DFT results

[rev-vdW-DF2] solid Os(C12H13)(C5Me5) (C12H13 has SMILES CC1(C)C=CC=C2C=CC=C[C-]21), molecular crystal, space group P21/c, 4 formula units per primitive cell, hypothetical packing copied from the Ru analogue: ⟨Os–C⟩ = 2.216 Å, intermolecular d_min(C···H) = 2.68 Å, shortest nonbonded H...H distance between molecules = 2.30 Å, shortest nonbonded C...C distance between molecules = 3.48 Å